Computed values

R-3m Sr<sub>3</sub>V<sub>2</sub>O<sub>8</sub> (0001)/P-4m2 AlInP<sub>2</sub> (100) [zincblende (110)] junction; r2SCAN+rVV10; interfacial work of separation: 0.68 J/m²; minimum interfacial distance: 1.79 Å; interface dipole: -2.93 eV
C2/m Sc<sub>2</sub>Si<sub>2</sub>O<sub>7</sub> (010)/Pm-3m Ca<sub>3</sub>SnO (100) junction; r2SCAN+rVV10; interfacial work of separation: 1.57 J/m²; minimum interfacial distance: 1.96 Å; interface dipole: 0.12 eV
YZn/AlGaN<sub>2</sub> (10-10) interface; r²SCAN; energy per unit interface area: -0.97 J/m²
I4/mmm WSi2(101) on F-43m TaRuSb(110); r2SCAN+rVV10; minimum interfacial distance: 2.31 Å; interface dipole: 1.15 eV
2D heterostructure MoS<sub>2</sub>/ZrNBr; HSE06 with r2SCAN's spin-orbit shift; calculated band gap E<sub>g</sub> of ZrNBr: 2.579 eV; calculated band gap E<sub>g</sub> of MoS<sub>2</sub>: 2.074 eV
2D heterostructure PtSTe/PtTeSe; r2SCAN+rVV10; interfacial binding energy (E<sub>b</sub>): 15.22 meV/Å^2; interlayer spacing: 3.576 Å; interface dipole: -0.321 eV
I4<sub>1</sub>/amd MoB (001)/Fd-3m C (100) junction; r2SCAN+rVV10; minimum interfacial distance: 1.52 Å; interface dipole: -0.60 eV
Bi(0001) on BeO(11−20) (wurtzite structure); r2SCAN+rVV10 with HSE06 band edges; n-SBH: 4.95 eV
P6<sub>3</sub>/mmc Pt<sub>2</sub>B (10-10)/Fm-3m Rb<sub>2</sub>SnCl<sub>6</sub> (111) junction; r2SCAN+rVV10; minimum interfacial distance: 3.10 Å; interface dipole: 0.75 eV
Ni(111) on SrMoO4(112) (scheelite structure); r2SCAN+rVV10 (remark: this method failed a lab check: a work of adhesion's change between two substrates); interfacial work of separation: 0.96 J/m²; work of adhesion (capped at twice the metal surface energy): 0.96 J/m²; equilibrium contact angle: 128 °
Mo (110) bonded to rock salt-type KBr (001); r2SCAN+rVV10 (remark: this method failed a lab check: a work of adhesion's change between two substrates); interfacial work of separation: 0.47 J/m²; work of adhesion (capped at twice the metal surface energy): 0.47 J/m²; equilibrium contact angle: 149 °
V/CdSe (000-1) interface; r2SCAN with HSE06 band edges (remark: this method failed a lab check: a barrier's change between two contacts on one III–V crystal; this method failed a lab check: a barrier's change between two nitrides or other such compounds on Si or Ge); n-SBH: 0.16 eV; p-SBH: 1.26 eV